Cu8Sb [I4/mmm]
functional: r2SCAN
lattice constant a: 7.802 Å
unit-cell parameter c: 3.754 Å

monoclinic GaAl3Se4TeS [Pm]
functional: HSE06
calculated band gap: 2.67 eV

monoclinic In4PdSr(100) surface [P2_1/m], 13.2 Å thick film
functional: r2SCAN
surface energy: 0.78 J/m^2

tetragonal Mo14WTa [P4/mmm], neutral antisite Ta on the Mo sublattice (site 5 of 5), 32 atoms/cell
functional: HSE03
D(E) averaged from about 0.4 eV below to about 0.4 eV above E_F: 0.433 states/eV per atom